Compound  Symmetry  Theory  Calculated smallest direct gap [eV]
Mg₄Hg₂S₅Se  P3m1  HSEsol  1.152